Calculations on diffusion of the pair of substitutional Ti and a vacancy on Si sites along the (112)[1-10] symmetric tilt grain boundary in C11b WSi2 with PBEsol (remark: not checked against measurements; may depend on the cell's width) yield a migration energy barrier in the [1-10] direction of 2.52 eV, a migration barrier along the easiest direction, referenced to bulk of 1.28 eV and a migration barrier in the easiest direction minus the bulk's, plus the segregation energy of -0.87 eV.